First-principles data

Within r²SCAN, the NiNbO4(001) surface (space group C2/m) (12.2 Å slab) is found to have a net magnetization of 0.17 Bohr magnetons per atom.
Within GGA-PBEsol, a (10-10) film of TaCrGe (about 12 Å thick (on the ordered crystal's own axes), with Zr for the outermost Ta) is found to have a net magnetization of 0.23 Bohr magnetons per atom.
Within r²SCAN, the Fe3Al(100) surface (space group I4/mmm) (8.0 Å slab) is found to have a net magnetization of 1.85 Bohr magnetons per atom.
the Co3PdNi2(11-20) surface (space group P-6m2) (5.1 Å slab) was studied in GGA-PBEsol, where its net magnetization equals 1.20 Bohr magnetons per atom.
Within HSE, the CoPt8(110) surface (space group I4/mmm) (5.8 Å slab) is found to have a net magnetization of 0.26 Bohr magnetons per atom.
Rh3NiPt3 (space group Cmcm) was studied in r²SCAN, where its net magnetization equals 0.40 Bohr magnetons per atom.
Ni4Zn (space group R-3m) was studied in GGA-PBEsol (remark: doubtful), where its net magnetization equals 0.37 Bohr magnetons per atom.
the Co2V2O7(010) surface (space group C2/m) (12.7 Å slab) was studied in r2SCAN+rVV10, where its net magnetization equals 0.55 Bohr magnetons per atom.
Within PBEsol+SOC, V2CrCo (space group P4/mmm) is found to have a net magnetization of 0.22 Bohr magnetons per atom.
The (001) surface of Pt2Ni (space group I4/mmm) (11.0 Å film) was studied in HSE, where its net magnetization equals 0.58 Bohr magnetons per atom.
Within GGA-PBEsol, EuRhAl4Ge2 (space group P4/mmm) is found to have a net magnetization of 0.86 Bohr magnetons per atom.
Within r²SCAN, the CrRh2(001) surface (space group I41/amd) (11.3 Å slab) (remark: doubtful) is found to have a net magnetization of 0.67 Bohr magnetons per atom.
the YFeGe2(11-20) surface (space group R-3m) (8.0 Å slab) was studied in v2-sregTM (remark: not the ground state), where its net magnetization equals 0.46 Bohr magnetons per atom.
FePt5Zn4 (space group P4/mmm) was studied in HSE12, where its net magnetization equals 0.39 Bohr magnetons per atom.
Ni5Cu2 (space group C2/m) was studied in r²SCAN, where its net magnetization equals 0.45 Bohr magnetons per atom.
the MnCuGa(10-10) surface (space group P-62m) (20.1 Å slab) was studied in r²SCAN, where its net magnetization equals 1.27 Bohr magnetons per atom.
the dittmarite-type KH2NiPO5(100) surface (11.0 Å slab) was studied in r²SCAN, where its net magnetization equals 0.20 Bohr magnetons per atom.
A (100) film of Ta4WC5 (about 14 Å thick ({211} on the underlying cubic axes), with V for the outermost Ta) was studied in mBEEF, where its net magnetization equals 0.10 Bohr magnetons per atom.
the PdNi5(11-20) surface (space group P-6m2) (7.6 Å slab) was studied in GGA-PBEsol, where its net magnetization equals 0.64 Bohr magnetons per atom.
Within HSE, the KMnTe2(100) surface (space group I-4m2) (10.7 Å slab) is found to have a net magnetization of 1.00 Bohr magnetons per atom.
the CoNi5(100) surface (space group Cmmm) (10.4 Å slab) was studied in GGA-PBEsol, where its net magnetization equals 0.86 Bohr magnetons per atom.
Within mBEEF, TaVGe (space group P-62m) is found to have a net magnetization of 0.42 Bohr magnetons per atom.
The (0001) surface of NpCl3 (space group P63/m) (8.4 Å film) was studied in GGA-PBEsol, where its net magnetization equals 1.00 Bohr magnetons per atom.
Within GGA-PBEsol, the CuMoO4-III(001) surface (11.6 Å slab) (remark: not the ground state; doubtful: two programs disagree under PBEsol) is found to have a net magnetization of 0.14 Bohr magnetons per atom.